Calculated properties

When a Cl atom (bonded to Si) of intact adsorbed SiCl2 on hydroxylated (-111) surface of monoclinic HfO2 with 2.3 terminal and 2.3 bridging OH groups per nm² (coverage 0.76 per nm²) is calculated with PBEsol ΔSCF on r²SCAN+rVV10 geometries (remark: not checked against measurements; at best metastable, as a reacted form is lower), the core-level Cl 2p3/2 binding-energy shift (relative to Cl bonded to Si in gaseous SiCl2) is -2.39 eV.
We ran PBEsol ΔSCF on r²SCAN+rVV10 geometries on a Cl atom (bonded to Ir of the surface) of reacted TaCl5 (split into Cl4Ta (on Ir and O) and Cl (on Ir)) on Ir(111) with a quarter monolayer of O adsorbed at fcc hollows in a (2×2) pattern (coverage 0.98 per nm²) (remark: not checked against measurements; other products may be lower) and found that its core-level Cl 2p3/2 binding-energy shift (relative to Cl bonded to Ta in gaseous TaCl5, a mean over 5 such atoms, after adding the adsorbate-free surface's work function) is -3.26 eV.
We ran HSE06 ΔSCF on r²SCAN+rVV10 geometries on a Cl atom (bonded to Al) of intact adsorbed AlMe2Cl on F-terminated Si(100)-(2×1) (one F per dimer atom) (coverage 0.85 per nm²) (remark: not checked against measurements; at best metastable, as a reacted form is lower) and found that its core-level Cl 2p3/2 binding-energy shift (relative to Cl bonded to Al in gaseous AlMe2Cl) is -0.96 eV.
We ran r²SCAN ΔSCF on r²SCAN+rVV10 geometries on a Cl atom (bonded to Al, and to Zr of the surface; accepting an H bond from O) of intact adsorbed AlMe2Cl on hydroxylated monoclinic ZrO2(-111) surface (4.5 bridging OH/nm²) (coverage 0.75 per nm²) (remark: not checked against measurements; partly dissociated, with a bond stretched by over 18%; a bond of the surface opens) and found that its core-level Cl 2p3/2 binding-energy shift (relative to Cl bonded to Al in gaseous AlMe2Cl) is -2.65 eV, its initial-state part of the Cl 2p3/2 shift (relative to Cl bonded to Al in gaseous AlMe2Cl) is -0.95 eV and its final-state (screening) part of the Cl 2p3/2 shift (relative to Cl bonded to Al in gaseous AlMe2Cl) is -1.70 eV.